{"compound": "bixbyite Y2O3", "system": "Hf_Y–O_i pair, charge state +1, C1 symmetry", "method": "r²SCAN", "O–O bond length at the defect [Å]": 1.480, "net spin magnetic moment [μB]": 0}
{"compound": "silanol-terminated SiO2 (α-cristobalite, (101) face) with 4.9 single ≡Si–OH sites per nm²", "system": "O atom (in C9H24N3O3Zr; bonded to 2 O) of the adsorbed product of the step O-Zr(NEtMe)3* + O3 → O-Zr(NEtMe)2(NMeCHMe-OOOH)* (earlier: Zr(NEtMe)4 binds at O-H and loses NEtMe as HNEtMe), θ = 0.61 nm⁻²", "method": "r²SCAN+rVV10", "remark": "the product may have lower forms", "O-O bond distance [Å]": 1.43, "Δz above the uppermost heavy atom of the adsorbate-free surface [Å]": 2.8}